First-principles data

We ran r²SCAN+rVV10 on a germanium-on-carbon substitution (GeC) (site 2 of 2) in C1 Ca1 Cs1 F1 O3 in P-62m, hexagonal (1 out of 6) and found that its calculated widest gap in the density of states around E$_{F}$ is 3.923 eV and its calculated energy gap between occupied and unoccupied states is 3.923 eV.

When a gold-on-silver substitution (AuAg) (site 1 of 3) in Ag5 In3 in Cmmm, orthorhombic (1 out of 20) is calculated with GAM, the ΔE$_{sub}$ is -0.13 eV.

When a rubidium-on-barium substitution (RbBa) in Ba2 La1 O6 Ru1 in P-1, triclinic (1 out of 6) is calculated with HISS (remark: not the ground state; doubtful: differences from other cells or methods may come from unequal k-meshes, smearings or other settings), the largest local spin magnetic moment μ$_{spin}$ is 1.978 μ_B.

We ran HSE06 hybrid DFT on a (001) slab of Br2 Po2 Th1 in C2/m, monoclinic (13.5 Å thick) (remark: doubtful: the gap is so narrow that the bands may be crossed or inverted) and found that its calculated energy gap is 0.02 eV.

When the neutral hydrogen interstitial ($\mathrm{H_{i}}$) in Ga7 Pd1 Y2 in P4mm, tetragonal (30-atom cell, μ$_{i}$ = μ$_{i}$(pure element)) is calculated with r²SCAN+D3(BJ)-ATM (remark: doubtful: it includes the strain energy of another functional's geometry), the ΔE$_{f}$ is 0.72 eV.

When a (100) slab of Ca1 Cu2 O3 in Pmmn, orthorhombic (6.1 Å thick) is calculated with SG4, the E$_{vac}$ − E$_{F}$ is 3.80 eV.

We ran r2SCAN meta-GGA on Fr2GeAs2 in Ibam and found that its ΔH$_{f}$ is -0.51 eV per atom.

When Ir substituting for Mn (next to 8 Mn) in Mn3Si in Fm-3m (8.33% Ir) is calculated with DFT (PBEsol) (remark: doubtful), the lattice constant a is 5.608 angstrom, the mean dopant-site bond length (CN = 8) is 2.458 angstrom and the volumetric strain based on volume per atom is 2.361 %.

When the (010) surface of Pb5CdSe6 in C2/m (12.8 Å film) is calculated with r2SCAN meta-GGA, the calculated energy gap is 1.38 eV.

When the (110) surface of MgRhCuSn in F-43m (4.4 Å film) is calculated with vdW-DF-cx, the E$_{vac}$ − E$_{F}$ is 3.42 eV.

We ran DFT (PBEsol) on a tellurium-on-selenium substitution (TeSe) in S4 Sc5 Se1 in R-3m, rhombohedral (1 out of 4) and found that its density of states N(E) averaged over approximately E$_{F}$ ± 0.4 eV is 0.529 states/eV per atom.

When a (100) slab of Ca1 La4 N4 in I4/m, tetragonal (8.2 Å thick) is calculated with WC, the γ$_{surf}$ is 0.86 J/m^2.

When the (110) surface of Mn2AlSi in P4/mmm (4.1 Å film) is calculated with DFT (PBEsol), the magnetic moment is 1.21 μ_B/atom.

When a selenium-on-sulfur substitution (SeS) (site 1 of 3) in hexagonal Ga$_{2}$S$_{3}$ (1 out of 18) is calculated with r²SCAN+D4 (remark: doubtful: it includes the strain energy of another functional's geometry), the ΔE$_{sub}$ is 0.37 eV.

When Co1 Mn1 Rh1 Zn1 in F-43m, cubic is calculated with PBEsol+DMFT, the largest long-lived d-shell local moment in the paramagnetic state is 3.333 μ_B and the largest instantaneous d-shell magnetic moment is 3.542 μ_B.

When Ir substituting for Cu in Cu2ZnSnSe4 in I-42m (1 in 8) is calculated with r²SCAN+D3(BJ)-ATM (remark: doubtful: the moment doesn't fit the electron count, so bands are partly filled on this k-mesh), the calculated energy gap between occupied and unoccupied states is 0.000 eV.